Simulation summary

- MgCdO2 in R-3m: r²SCANh magnetic moment per atom 0.00 μ_B/atom
- potassium cuprate(III) (KCuO₂) in No. 47: DFT (r2SCAN) magnetic moment per atom 0.00 μ_B/atom
- WRe₂Te₄ in No. 2: r²SCAN+rVV10 magnetic moment per atom 0.00 μ_B/atom
- B₂BiAs in No. 115: r²SCAN+rVV10 magnetic moment per atom 0.00 μ_B/atom
- KGeNbO₅ in No. 33: DFT (r2SCAN) magnetic moment per atom 0.00 μ_B/atom
- SrZnO2 in P3m1: DFT (r2SCAN) magnetic moment per atom 0.00 μ_B/atom
- CaBiTiNbO₆ in No. 146: DFT (r2SCAN) magnetic moment per atom 0.00 μ_B/atom
- Cs4AgBr2Cl in P4/mmm: DFT (r2SCAN) magnetic moment per atom 0.00 μ_B/atom
- Zr₂S in No. 194: DFT (r2SCAN) magnetic moment per atom 0.00 μ_B/atom
- Cu2MgO4 in I41/a: DFT (r2SCAN) magnetic moment per atom 0.00 μ_B/atom
- CuBe₄AlO₆ in No. 166: r²SCAN+U magnetic moment per atom 0.00 μ_B/atom
- K₆AlO₃ in No. 12: DFT (r2SCAN) magnetic moment per atom 0.00 μ_B/atom
- Y₃Mg₃N₅ in No. 194: hybrid DFT (HSE06) magnetic moment per atom 0.00 μ_B/atom
- Li₂CuAl in No. 216: DFT (PBEsol) magnetic moment per atom 0.00 μ_B/atom
- Be₂B₂PN₅ in No. 5: hybrid DFT (HSE06) magnetic moment per atom 0.00 μ_B/atom
- HgAl₂Se₂ in No. 166: r²SCAN+rVV10 magnetic moment per atom 0.00 μ_B/atom